Calculated properties

[DFT-HSE06] single O vacancy in the near-interface region of an amorphous Al₂O₃/(-201)-oriented β-Ga₂O₃ structure, z = 5.0 Å into amorphous Al₂O₃, with z = 0 at interface 1 (remark: one site in one model; a metastable level; this method missed its lab check): transition level above valence band of β-Ga2O3 (+1/0) = 4.06 eV
[HISS] interstitial H close to the a-SiO₂/(-201)-oriented β-Ga₂O₃ interface, z = 1.6 Å into a-SiO₂ (z = 0 at interface 2), nearest bonded atoms 1 O at q = +1 and 1 Ga at q = -1 (remark: one site in one model; one charge is only metastable; the H stays a proton, with its electrons on the stack's own atoms; not converged with the cell's size; its depth differs with its charge; the same calculation in HSE06 missed its lab check): transition level above valence band of β-Ga2O3 (+1/0) = 6.37 eV